DFT results

Task: estimate the r2SCAN+rVV10 result for adsorbed PH3 on rutile GeO2(110) after fluorination to 5.6 terminal plus 5.6 bridging F per nm² (0.93 intact molecules per nm²) (remark: not checked against measurements; depends on the slab's thickness).
Answer: adsorption energy (negative if bound) -0.25 eV

Q: What does optB88-vdW//rev-vdW-DF2 give for SiH2Cl2 adsorbed on an IrSi(011) slab (axes b < a < c), Si-terminated and precovered with 7.6 Si per nm² (1.57 nm² surface supercell) (remark: the same calculation in rev-vdW-DF2 missed its lab check on clean surfaces)?
A: The adsorption energy (negative if bound) is -0.51 eV.